According to r2SCAN+SOC, LaCu5 [#216] has an E_f of -0.09 eV/atom. In the lab, LaCu5 (P6/mmm) shows a formation enthalpy of -75.7 kJ/mol (298 K).
According to GGA-PBEsol, RuIn2 [P4/mmm] has an E_f of -0.07 eV/atom.
According to r²SCAN, Mn3SiTe4 [I-42m] (remark: not the ground state; doubtful: it includes the strain energy of another functional's geometry) has an E_f of -0.19 eV/atom.
According to r²SCAN, FeSnPb2O6 [R-3] (R-3 order with 100% unlike pairs) (remark: doubtful: it includes the strain energy of another functional's geometry) has an E_f of -1.44 eV/atom.
At the r²SCAN level, HfPt2Se6 [C2/m] (remark: doubtful: it includes the strain energy of another functional's geometry) shows an E_f of -0.78 eV/atom.
At the PET-OMat-S (machine-learned potential) level, Hf3Si2 [#127] shows an E_f of -0.80 eV/atom.
At the BLYP level, Cs2Tl2NiPdSe4 [#25] (remark: doubtful: it includes the strain energy of another functional's geometry) shows an E_f of -0.64 eV/atom.
According to r²SCAN, Mg3RuPd2Pb3 [#189] has an E_f of -0.23 eV/atom.
At the MACE-MPA-0 (machine-learned potential) level, Hf2TiO [Cc] shows an E_f of -1.42 eV/atom.
According to BLYP, LiTlTiF6 [#149] (remark: doubtful: it includes the strain energy of another functional's geometry) has an E_f of -3.12 eV/atom.
According to HSE, Re4Fe2PtPd3 [P4mm] (remark: doubtful: it includes the strain energy of another functional's geometry) has an E_f of 0.33 eV/atom.
According to LDA, MgCuO2 [#107] has an E_f of -1.60 eV/atom.
According to WC, CaGe4O4 [#141] (remark: doubtful: it includes the strain energy of another functional's geometry) has an E_f of -0.74 eV/atom.
At the GGA-PBEsol level, SnPtTe4 [Imma] shows an E_f of -0.21 eV/atom.
According to r²SCAN, Ba2MnSeO6 [P4/mmm] (remark: not the ground state) has an E_f of -2.05 eV/atom.
According to optB86b-vdW, ordered Ta0.5Nb0.5AsP [#6] (remark: doubtful: it includes the strain energy of another functional's geometry) has an E_f of -0.61 eV/atom.
According to LAK, ordered Zn0.5Hg0.5S0.25Te0.75 [#156] (remark: doubtful: it includes the strain energy of another functional's geometry) has an E_f of -0.31 eV/atom.
According to MACE-MPA-0 (machine-learned potential), Ba3Sc2HfO9 [P-3m1] has an E_f of -3.13 eV/atom.
At the vdW-DF3-opt1 level, ordered Ge0.375Si0.625 [#25] (remark: doubtful: it includes the strain energy of another functional's geometry) shows an E_f of 0.01 eV/atom.
At the HSE level, Mg3Cd2ZnSe6 [#156] shows an E_f of -1.09 eV/atom.
According to GGA-PBEsol, TaTiNbMo3 [#10] has an E_f of -0.09 eV/atom.
At the r²SCAN level, SrMg2Ag2 [#139] shows an E_f of -0.22 eV/atom.
At the MACE-MPA-0 (machine-learned potential) level, CrIr2 [#8] shows an E_f of -0.16 eV/atom.
According to RPA@r2SCAN, Hf2CoRh [#123] has an E_f of -0.58 eV/atom.
At the r²SCAN level, Pb6STe5 [#12] (remark: doubtful: it includes the strain energy of another functional's geometry) shows an E_f of -0.51 eV/atom.
According to r²SCAN, Ga5Al2P4Sb3 [#160] has an E_f of -0.32 eV/atom.
At the HSE level, ordered Cs2Rb0.5K0.5P [#187] shows an E_f of -0.17 eV/atom.
According to r²SCAN, Cu2BaNb2O7 [#139] has an E_f of -2.36 eV/atom.
According to WC, Zr5Zn [#123] has an E_f of -0.08 eV/atom.
According to MACE-MPA-0 (machine-learned potential), B2 CuZr has an E_f of -0.11 eV/atom.
At the BLYP level, Sr2RuCoO6 [C2/m] (remark: doubtful: it includes the strain energy of another functional's geometry) shows an E_f of -1.80 eV/atom.
At the AM05 level, LiBaTeF [P4/nmm] (remark: doubtful: it includes the strain energy of another functional's geometry) shows an E_f of -2.30 eV/atom.